Simulation summary

Formula; Symmetry; System; Theory; Remark; Result
monoclinic Ba₄Zn₂PNAs₂; Pm; -; GGA-PBEsol; -; "average distance from N to the nearest atom 1.912 angstrom; average distance from P to the nearest atom 2.274 angstrom"
tetragonal Zr₂CoNiSb₂ (110) surface; I4̄2d; 6.4 Å film; r2SCAN+rVV10; -; γ_surf 1.7 J m-2
orthorhombic TiVO₄ (110) surface; C222₁; 13.8 Å film; HSE; -; IP 5.9 eV
tetragonal La₅Pd₂Au; I4/mcm; neutral gold on the lanthanum site (14-fold site), 32-atom cell, from the pure elements; GGA-PBEsol; -; formation energy E_f -0.8 eV
LaScC; Pmmn; (010) surface, 18.3 Å film; HSE; -; calculated bandgap energy 0.0 eV
triclinic MoO₃; P1; neutral missing molybdenum atom (site 1 of 4), 32-atom cell, Mo-rich; PET-OMAD-S (machine-learned potential); -; formation energy E_f 10.3 eV
VIr3; P63/mmc; (0001) surface, 4.3 Å film; HSE; -; density of states within about 0.2 eV of the Fermi energy 0.941 states/eV per atom
orthorhombic GaAl₇N₈; Amm2; neutral gallium on the aluminum site (site 5 of 5), 64-atom cell, from the pure elements; PET-OMat-S (machine-learned potential); -; formation energy E_f 2.4 eV
La4Pd2Sn5; C2/m; -; r2SCAN+SOC; -; density of states within about 0.4 eV of the Fermi energy 0.470 states/eV per atom
tetragonal NbRhPtZn; I4̄m2; neutral hydrogen interstitial, 32-atom cell; GGA-PBEsol; -; density of states within about 0.4 eV of the Fermi energy 0.493 states/eV per atom
orthorhombic Ti₄AgCu₃Al₄; Amm2; neutral aluminum on the titanium site (next to 1 Ag, 5 Al, 6 Cu and 4 Ti), 36-atom cell; r²SCAN; -; "mean radial displacement of the defect's first coordination shell (positive outward) 0.012 angstrom; largest displacement of a host atom 0.110 angstrom"
trigonal AgCu₃Al₆; P3m1; zinc on the copper site (site 1 of 3), 1 in 12; MS-B86bl; doubtful: it includes the strain energy of another functional's geometry; substitution energy 1.1 eV
tetragonal Sc₄Zr₅ (101) surface; I4/mmm; 8.1 Å film; HSE; -; work function 3.2 eV
trigonal Ge₆SSeTe₄; P3m1; chlorine on the sulfur site, 1 in 4; rVV10; doubtful; substitution energy -0.1 eV
tetragonal Zr₂Zn₃; P4/mbm; neutral missing zinc atom (4-fold site), 30-atom cell, Zr-rich; PET-OMAD-S (machine-learned potential); -; formation energy E_f 2.0 eV
ScTiCo2; P4/mmm; Nb substituting for Sc, 1 in 8; GGA-PBEsol; -; "a 2.981 angstrom; unit-cell parameter c 6.127 angstrom; average distance from the impurity site to the 14 nearest atoms 2.793 angstrom; ΔV/V (per-atom volumes) -0.399 %"
tetragonal Ca₃Pd₂; P4/mbm; neutral nitrogen interstitial, 30-atom cell, Pd-rich; MS0; doubtful: it includes the strain energy of another functional's geometry; formation energy E_f -1.1 eV
monoclinic RaAs₃; C2/m; -; r²SCAN; -; density of states within about 0.4 eV of the Fermi energy 0.091 states/eV per atom
Ag12In3Au; Im-3m; -; r²SCAN; -; "density of states within about 0.4 eV of the Fermi energy 0.263 states/eV per atom; formation energy referenced to the Pm3̄m phases of Ag₃In and Ag₃Au -1.070 meV atom⁻¹"
L12 Ag₃In (111) surface; -; 9.6 Å film; HSE; doubtful: it includes the strain energy of another functional's geometry; γ_surf 0.7 J m-2
monoclinic InAlPSb; P2₁/m; -; r2SCAN+SOC; -; formation enthalpy -0.2 eV per atom
rhombohedral Zr₅C₃N₂; R3̄m; neutral missing nitrogen atom, 40-atom cell; DFT-LDA; -; density of states within about 0.4 eV of the Fermi energy 0.231 states/eV per atom
monoclinic YSbS₃ (010) surface; P2₁/m; 8.1 Å film; GGA-PBEsol; -; IP 5.4 eV
orthorhombic Rh₄CuNi₃Al₄; Amm2; -; N12; doubtful: it relaxed to a cell whose proportions differ from the given one's by over 8%; formation enthalpy -0.2 eV per atom